Task: estimate the DFT (r2SCAN) result for the (112) surface of SrSi(AsO4)2 (C2/m) (ending in O over O and As, from the bulk band edges).
Answer: electron affinity 4.28 eV

Q: What does hybrid DFT (HSE06) give for the (10-11) facet of calcium monophosphide (P-62m, No. 189) (half a layer of Ca termination above CaP, from the bulk band edges)?
A: The electron affinity is 1.92 eV.

Task: estimate the hybrid DFT (HSE06) result for the (111) facet of Cs3NpO4(OH)2·3H2O (C2/c, No. 15) (H (out of OH) termination above O (out of OH), H (out of OH), CsH, H, O (out of OH) and OH, from the bulk band edges).
Answer: electron affinity 2.00 eV

Q: What does hybrid DFT (HSE06) give for the (100) facet of pyrochlore yttrium dititanate (Fd-3m, No. 227) (half a layer of Y2Ti2 termination above O, from the bulk band edges)?
A: The electron affinity is 2.96 eV.

Task: estimate the DFT (r2SCAN) result for the (100) surface of WN2 (Fd-3m) (ending in half a plane of N over W, from the bulk band edges).
Answer: electron affinity 5.21 eV

Task: estimate the hybrid DFT (HSE06) result for the (10-11) facet of Ru3Zr2Sb2 (R3m, No. 160) (half a layer of Sb termination above Ru, Zr, Ru, Sb and Ru, from the bulk band edges).
Answer: electron affinity 2.87 eV

Q: What does r2SCAN+rVV10 give for the (10-10) facet of cadmium sulfide (P63mc, No. 186) (CdS termination above CdS, from the bulk band edges)?
A: The electron affinity is 5.04 eV.
Experiment gives CdS (wurtzite, P63mc) an electron affinity of 4.73 eV.

Task: estimate the hybrid DFT (HSE06) result for the (100) surface of Te3SeO8 (P-1) (ending in O over O, half a plane of Te and SeO, from the bulk band edges).
Answer: electron affinity 2.86 eV

Task: estimate the r2SCAN+rVV10 result for the (0001) facet of h-boron nitride (BN termination above BN, from the bulk band edges).
Answer: electron affinity 1.98 eV
When BN (cubic, F-43m) is measured, the electron affinity is -0.3 eV.

Task: estimate the hybrid DFT (HSE06) result for the (001) facet of NiCu2SiO5 (C2/m, No. 12) (Cu termination above 2 O, from the bulk band edges).
Answer: electron affinity 3.18 eV

Task: estimate the DFT (r2SCAN) result for the (112) facet of MnBaAsF (P4/nmm, No. 129) (BaAs termination above Mn2F2, from the bulk band edges).
Answer: electron affinity 2.27 eV

Task: estimate the DFT (r2SCAN) result for the (0001) surface of MgInGaF6 (P312) (ending in half a plane of In over 3 F, from the bulk band edges).
Answer: electron affinity 2.07 eV

Task: estimate the hybrid DFT (HSE06) result for the (0001) facet of PdCaTeO6 (P-31c, No. 163) (half a layer of Ca termination above 3 O, from the bulk band edges).
Answer: electron affinity 2.37 eV

Q: What does DFT (r2SCAN) give for the (001) facet of ZrCu2Na2S4 (C2/m, No. 12) (Na termination above S, from the bulk band edges)?
A: The electron affinity is 2.53 eV.

Q: What does DFT (r2SCAN) give for the (110) facet of GaCu2BS4 (I-4, No. 82) (CuBS2 termination above S, from the bulk band edges)?
A: The electron affinity is 3.33 eV.

Q: What does hybrid DFT (HSE06) give for the (130) facet of CuYSrSe2S (Cmcm, No. 63) (Cu termination above SrS, from the bulk band edges)?
A: The electron affinity is 2.80 eV.

Task: estimate the DFT (r2SCAN) result for the (001) facet of Ir6Ba7O19 (C2/m, No. 12) (Ba termination above O, from the bulk band edges).
Answer: electron affinity 2.54 eV

Q: What does hybrid DFT (HSE06) give for the (010) facet of M-type lutetium tantalate (C2/c, No. 15) (2 O termination above Lu, from the bulk band edges)?
A: The electron affinity is 3.04 eV.

Q: What does DFT (r2SCAN) give for the (100) surface of BaAl4S7 (Pmn21) (ending in BaS over AlS2, from the bulk band edges)?
A: The electron affinity is 2.04 eV.

Task: estimate the DFT (r2SCAN) result for the (110) facet of TaMg2N3 (Cmc21, No. 36) (MgN termination above MgTaN, from the bulk band edges).
Answer: electron affinity 1.68 eV

Task: estimate the hybrid DFT (HSE06) result for the (001) facet of ordered ZnTe0.5Se0.5 (P-4m2, No. 115) (half a layer of Zn termination above Te, from the bulk band edges).
Answer: electron affinity 3.49 eV

Q: What does hybrid DFT (HSE06) give for the (001) facet of GaCd2AgTe4 (I-42m, No. 121) (half a layer of Cd termination above 2 Te, from the bulk band edges)?
A: The electron affinity is 3.94 eV.

Task: estimate the hybrid DFT (HSE06) result for the (10-1) surface of Ca4Ru2O9 (P21/c) (ending in half a plane of O over Ca2O0.5 (out of Ca3O), O, 3 O, CaRu2, 3 O and O, from the bulk band edges).
Answer: electron affinity 2.57 eV

Q: What does hybrid DFT (HSE06) give for the (110) facet of rocksalt strontium sulfide (half a layer of SrS termination above SrS, from the bulk band edges)?
A: The electron affinity is 1.78 eV.

Q: What does hybrid DFT (HSE06) give for the (001) facet of ThCrS3 (Pnma, No. 62) (Th termination above 2 S, from the bulk band edges)?
A: The electron affinity is 2.63 eV.

Q: What does DFT (r2SCAN) give for the (100) surface of BaPdF4 (I4/mcm) (ending in 2 F over BaPd, from the bulk band edges)?
A: The electron affinity is 4.25 eV.

Task: estimate the DFT (r2SCAN) result for the (10-2) facet of ReSr2LiN4 (P21/m, No. 11) (SrN (out of Sr2N) termination above Sr (out of Sr2N) and N, from the bulk band edges).
Answer: electron affinity 0.80 eV

Task: estimate the hybrid DFT (HSE06) result for the (110) facet of wurtzite-derived Zn2PN3 (half a layer of Zn termination above N, from the bulk band edges).
Answer: electron affinity 2.25 eV

Task: estimate the r2SCAN+rVV10 result for the (010) facet of CdDyCsTe3 (Cmcm, No. 63) (half a layer of Cs termination above 2 Te, from the bulk band edges) (remark: 4f levels left out).
Answer: electron affinity 1.02 eV

Q: What does DFT (r2SCAN) give for the (010) facet of TaScCa2O6 (P21/m, No. 11) (Ca2O2 termination above 2 O, from the bulk band edges)?
A: The electron affinity is 0.64 eV.

Q: What does DFT (r2SCAN) give for the (110) facet of SnMgAg2S4 (I-4, No. 82) (half a layer of AgMg termination above S, from the bulk band edges)?
A: The electron affinity is 5.24 eV.

Task: estimate the hybrid DFT (HSE06) result for the (010) surface of Cu(OH)F (P21/c) (ending in CuF over OH, from the bulk band edges).
Answer: electron affinity 3.39 eV